r²SCAN run on HfRhCuZn (I-4m2) finished: ρph(300 K) in the ab plane = 46.25 uOhm cm, phonon-limited resistivity along the c axis at 300 K = 153.7 uOhm cm, electron-phonon mass enhancement parameter λ = 0.262, mean free path of electrons at 300 K = 7.179 nm